an O vacancy near the interface of SiO2 on the polar faces of GaN, 0.7 Å into the amorphous SiO2 from interface 1, the Ga face, (0001), of GaN against SiO2, total charge 0, reaction: the O vacancy + H2 → 2 H on its cations by HISS (remark: one path at one site in one model; not checked against measurements) => EIS − E(site⁰) − E(H₂, gas) -0.01 eV, transition-state energy relative to the isolated neutral site and gas-phase H₂ 0.47 eV, final-state energy relative to the isolated neutral site and gas-phase H₂ -1.47 eV
a-SiO₂/a-InGaZnO₄ interface with a nearby oxygen vacancy, 3.1 Å into the amorphous InGaZnO4 from interface 2, total charge 0, reaction: the O vacancy + H2 → 2 H on its cations by RPBE (remark: one path at one site in one model; an end point may not be fully relaxed; the path dips below its start; the reactants have a lower arrangement; not checked against measurements) => EIS − E(site⁰) − E(H₂, gas) 1.57 eV